{"formula": "Hf2N2S", "sg": "Immm, no. 71", "xc": "r2SCAN", "calculated bandgap [eV]": 2.48}
{"formula": "Ge2Sb2Te5", "sg": "R-3m", "xc": "r2SCAN+rVV10", "calculated bandgap [eV]": 0.36, "observed": "Ge2Sb2Te5 (amorphous): optical gap 0.7 eV (optical absorption)"}
{"formula": "lithium strontium manganese hydride (LiSr2MnH6)", "sg": "P-3m1, no. 164", "xc": "HSE06", "calculated bandgap [eV]": 2.96}
{"formula": "Na2SnSe3", "sg": "Cmc21", "xc": "DD-RSH-CAM with spin-orbit coupling", "calculated bandgap [eV]": 3.15}
{"formula": "magnesium indium selenide", "sg": "Imma, no. 74", "xc": "DD-RSH-CAM with spin-orbit coupling", "calculated bandgap [eV]": 1.16}
{"formula": "rutile ZnF2", "sg": "P42/mnm", "xc": "HSE06", "calculated bandgap [eV]": 6.16, "observed": "band gap 7.0 eV"}
{"formula": "KTa3O5F6", "sg": "P-6", "xc": "HSE06", "calculated bandgap [eV]": 5.55}
{"formula": "Ca4C3H4", "sg": "C2/m", "xc": "DD-r2SCANH", "calculated bandgap [eV]": 2.43}
{"formula": "β-lithium metatitanate", "xc": "HSE06", "calculated bandgap [eV]": 4.76}
{"formula": "thallium tetrachloroaurate", "sg": "C2/c, no. 15", "xc": "HSE06", "calculated bandgap [eV]": 2.46}
{"formula": "HfSb2O6", "sg": "P3", "xc": "HSE06", "calculated bandgap [eV]": 2.90}
{"formula": "scandium oxide (Sc8O11)", "sg": "P-1, no. 2", "xc": "r2SCAN", "calculated bandgap [eV]": 0.69}
{"formula": "Tb3CuGeO7", "sg": "P6_3, no. 173", "xc": "r2SCAN", "remark": "4f levels left out", "calculated bandgap [eV]": 2.35}
{"formula": "radium lead fluoride (RaPb2F6)", "sg": "Immm, no. 71", "case": "NSP calculation", "xc": "HSE06", "calculated bandgap [eV]": 5.76}
{"formula": "lithium scandium sulfide (LiScS2)", "sg": "R-3m, no. 166", "xc": "HSE06", "calculated bandgap [eV]": 2.52}
{"formula": "Mg2NiSn intermetallic", "sg": "F-43m, no. 216", "xc": "r2SCAN+rVV10", "calculated bandgap [eV]": 0.00}